Calculated properties

Sb4SSeTe4, sheet, uniaxial strain εxx = +1%, x ∥ shortest lattice vector / PBEsol / hole mass (harmonic mean over directions): 0.305 m_e / energy relative to the unstrained cell: 0.519 meV/atom / uniaxial stress, positive in tension: 0.569 N/m
Zn7Cu (Fmmm) / HSE06 / lowest optical phonon at the zone centre (negative if imaginary): 80.71 cm⁻¹
Fe2PtPdNi4 (P4/mmm) / SevenNet-0 (machine-learned potential) / bulk modulus: 130 GPa
yttrium bromide (R-3) / HSE06+D3 / bulk modulus: 9 GPa
V11Ni (Immm) / r²SCAN+rVV10 / density of states within about 0.4 eV of the Fermi level: 1.169 states/eV per atom
PdNi3Ge2 (P4mm) / PET-OMat-S (machine-learned potential) / elastic constant C44: 20.33 GPa / Poisson's ratio (Hill average): 0.407 / longitudinal speed of sound in a polycrystal: 4.785 km/s / transverse speed of sound in a polycrystal: 1.898 km/s / elastic Debye temperature: 271.0 K
Co2NiSn (P4/mmm) / HSEsol / net magnetic moment: 0.87 μB/atom
Sc2GeO4 (R-3m) / PBEsol / mean electron effective mass: 0.60 m_e
Li5HCl4 (I4/mmm), +2% uniaxial deformation along [110], cell otherwise fixed / HSE03 / calculated band gap: 5.57 eV
SnInO4 (I-4m2) / r²SCAN+rVV10 / density of states within about 0.2 eV of the Fermi level: 1.092 states/eV per atom
La2TiGeO7 (Cmc21), under +3% shear between [001] and [100] / PBEsol (remark: doubtful) / mean electron effective mass: 2.47 m_e
Ti2CuAl2 (I4mm) / vdW-DF3-opt1 / density of states within about 0.2 eV of the Fermi level: 0.669 states/eV per atom